Pb5SiO8 (P-1) / LAK / E_onset (α = 10 μm⁻¹) 2.960 eV / reflectance (589 nm) 19.68 % / refractive index at a wavelength of 589 nm 2.595 / Im(ñ) at 589 nm 0.000 / refractive index at a wavelength of 193 nm 1.709 / Im(ñ) at 193 nm 1.411
Ni6CuGe (P-6m2), +2% uniaxial strain along [1-100] / N12 / density of states N(E) averaged over approximately E_F ± 0.2 eV 1.261 states/eV per atom / degree of spin polarisation around E_F -35.30 % / maximum spin magnetic moment on a single atom 0.200 μB
TaTi (P4/nmm, tetragonal), (100) biaxial strain, ε = -3% / BEEF-vdW / average volume per atom 17.5 Å^3/atom
SiO2 (P1, triclinic), +1% uniaxial strain parallel to [100] / r2SCAN meta-GGA (remark: doubtful) / hole effective mass (harmonic mean over directions) 4.633 mₑ
Ti4N3 (I4/mmm, tetragonal), pressurized to 7.5 GPa / DFT (PBEsol) / density of states N(E) averaged over approximately E_F ± 0.2 eV 0.518 states/eV per atom
Pb4H6Cl10Si4 (P-1, triclinic) / rVV10 / average volume per atom 25.2 Å^3/atom
C3H9Br2ITe (C2/c, monoclinic) / DFT (PBEsol) / bulk elastic modulus 4 GPa
MgRh6Cu (C2/m, monoclinic) / PET-OMat-S (machine-learned potential) / bulk elastic modulus 195 GPa
TaCo4Cu (F-43m, cubic), +4.5% biaxial strain in (001), no Poisson relaxation / EAM (force field) / total energy per atom referenced to zero strain 50.78 meV atom⁻¹ / average in-plane normal stress (+ tensile, − compressive) 13.00 GPa
LaB6 (Pm-3m, cubic) / PET-MAD-S 1.6 (machine-learned potential) / longitudinal acoustic velocity (polycrystalline average) 7.293 km s⁻¹ / isotropic aggregate V_S 4.423 km s⁻¹ / Debye temperature (elastic) 667.2 K; vs lab value: Debye temperature = 885 K
RuTi2O6 (P312, trigonal), (0001) biaxial strain, ε = -0.75% / DFT (PBEsol) / calculated band-gap energy 0.00 eV
Ca2GeAs2 (Cmc21, orthorhombic) / PET-OMat-S (machine-learned potential) / bulk elastic modulus 44 GPa